Simulation summary

BaAlGeN3 in P21, N vacancy by the study of a defect (r²SCAN, against HSE06's band edges) → mid-gap defect formation energy in the most favourable chemical-potential limit 1.87 eV